First-principles data

r2SCAN meta-GGA predicts that the C_Si–Li_i pair in alpha-quartz SiO2 (charge +1, C2 symmetry, local vibrational mode: the 2nd highest of 3, in a phonon gap) (remark: its lab check passed, but had no case like this) has a Δω_harm (¹²C→¹³C at defect C) of -8.0 1/cm.
r2SCAN meta-GGA predicts that the C_i–O_i pair in 4H-SiC (4H polytype, charge +2, Cs symmetry, local vibrational mode: the highest of 6 found about its light atoms, mainly a stretch of C-C) (remark: further local modes may be missing) has a Δω_harm (¹²C→¹³C at defect C) of -39.5 1/cm and a change in harmonic wavenumber when one carbon-12 atom 1.39 Å from the defect's carbon is replaced by carbon-13 of -16.1 1/cm.
r2SCAN meta-GGA predicts that B on Si's site next to interstitial H in diamond cubic Si (Fd-3m) (charge 0, C3v symmetry, local vibrational mode: the 3rd highest of 3) has a Δω_harm (¹¹B→¹⁰B at defect B) of 18.6 1/cm.
r2SCAN meta-GGA gives the Si_Hf–Sn_Hf pair in monoclinic HfO2 (charge 0, C1 symmetry, local vibrational mode: the highest of 3, mainly a stretch of O-Si) (remark: its lab check passed, but had no case like this) a ²⁸Si→³⁰Si isotope shift of the harmonic frequency for the defect's Si atom of -8.2 1/cm.
r2SCAN meta-GGA gives the Fe_Ga–N_i pair in GaN (charge -1, Cs symmetry, local vibrational mode: the 2nd highest of 3) (remark: may lie within the host's longitudinal optical band) an isotopic shift in harmonic frequency on replacing the defect's ¹⁴N with ¹⁵N of -6.7 1/cm.
r2SCAN meta-GGA predicts that the C_Al–Vac_O pair in corundum (Al2O3) (charge +3, C1 symmetry, local vibrational mode: the highest of 3) (remark: its lab check passed, but had no case like this) has a Δω_harm (¹²C→¹³C at defect C) of -42.9 1/cm and a change in harmonic vibrational frequency on ¹⁸O labelling of one ¹⁶O lying 1.29 Å from the C of the defect of -11.8 1/cm.